TaAs2 (P6_422)
functional: r²SCAN
mean density of states in a window of roughly ±0.2 eV centred on EF: 0.516 states/eV per atom
shear modulus (VRH average): 49.38 GPa
Young's modulus (Voigt–Reuss–Hill average): 134.0 GPa
C11: 273.5 GPa
C12: 72.92 GPa
C13: 132.9 GPa

MgSc2Sn (P4/mmm)
functional: LAK
mean density of states in a window of roughly ±0.2 eV centred on EF: 1.021 states/eV per atom
Fermi velocity averaged over the Fermi surface: 2.803 10⁵ m/s

WMo2 (P4/nmm)
functional: HSE
remark: doubtful
mean density of states in a window of roughly ±0.2 eV centred on EF: 0.448 states/eV per atom

Ti3Zn2Si (P4/mmm)
functional: AM05
mean density of states in a window of roughly ±0.2 eV centred on EF: 0.930 states/eV per atom